r2SCAN+rVV10 predicts that single-layer GaInSSe2 with the α-In2Se3 structure, layer sequence Se–Ga–S–In–Se from the bottom (polar phase with the 4-coordinated metal on the bottom, coherent switching at fixed cell from the state with the 4-fold metal below and 6-fold above, s: path length over all atoms) (remark: not checked against measurements) has an E(s) − E(0) at s = 2.22 Å of 387.7 meV per 5-atom cell, an E(s) − E(0) at s = 2.56 Å of 466.8 meV per 5-atom cell, an E(s) − E(0) at s = 2.89 Å of 534.0 meV per 5-atom cell, an E(s) − E(0) at s = 3.23 Å of 578.2 meV per 5-atom cell, an E(s) − E(0) at s = 3.56 Å of 595.4 meV per 5-atom cell and an E(s) − E(0) at s = 3.89 Å of 599.5 meV per 5-atom cell.